With PBEsol on r2SCAN geometries, we obtain for Cd dissolved in Ni2Si (space group Pnma, No. 62) (element-rich limits at μi = μi(pure element) or where a vacancy formation energy reaches zero, other compounds neglected) (remark: not checked against measurements; the whole cell distorts, so it may depend on the cell's size; this route is in doubt) an equilibrium activation energy of diffusion as an interstitial, from its most stable site (Ni-rich) of 6.30 eV and an equilibrium activation energy of diffusion as an interstitial, from its most stable site (Si-rich) of 5.04 eV.
Calculations on Ga diffusion by exchange with a vacancy in MoSi2 (space group I4/mmm, No. 139) (on the Si sublattice, in a pair with one Si vacancy) with r2SCAN yield a Bader charge of Ga (at the transition state) of 0.11 e, a magnetic moment of Ga (at the transition state) of 0 μB, a relaxation volume (at the transition state) of 1.9 Å³, a shortest Ga-Si distance (at the transition state) of 2.57 Å and a shortest Ga-Mo distance (at the transition state) of 2.65 Å.
With r2SCAN ΔSCF on r2SCAN+rVV10 geometries, we obtain for a Si atom (bonded to 4 I, and to O of the surface) of intact adsorbed SiI4 on Ru(0001), with a quarter layer of O in hcp hollows (2×2) (coverage 0.99 per nm²) (remark: not checked against measurements; at best metastable, as a reacted form is lower) a core-level Si 2p3/2 binding-energy shift (relative to Si bonded to 4 I in gaseous SiI4, after adding the adsorbate-free surface's work function) of -2.26 eV, an initial-state part of the Si 2p3/2 shift (relative to Si bonded to 4 I in gaseous SiI4, after adding the adsorbate-free surface's work function) of 0.50 eV and a final-state (screening) part of the Si 2p3/2 shift (relative to Si bonded to 4 I in gaseous SiI4, after adding the adsorbate-free surface's work function) of -2.76 eV.
With r2SCAN+rVV10 on r2SCAN geometries, we obtain for an extra Au atom in hydrogenated amorphous silicon nitride (SiN:H) with 20% H (charge +2, Fermi level at mid-gap, mean over cells' lowest sites) (remark: not checked against measurements; the glass is a bond-switching model; an electronic state is unsure; charge or spin leaves the guest in some cells; the guest binds to a flaw of the glass in some cells) a solution energy (against bulk Au) of 3.94 eV and a solution energy (against a free Au atom) of 0.12 eV.